{"formula": "ScNi4Si4", "sg": "P4/mmm", "xc": "r²SCAN", "bulk modulus B [GPa]": 129}
{"formula": "LaPt2Ge2", "sg": "P4/nmm", "xc": "r²SCAN", "bulk modulus B [GPa]": 137}
{"formula": "Pb3EuSe4", "sg": "Cmmm", "xc": "r2SCAN+rVV10", "bulk modulus B [GPa]": 54}
{"formula": "Na3TeF7", "sg": "Cm", "xc": "r2SCAN+rVV10", "bulk modulus B [GPa]": 40}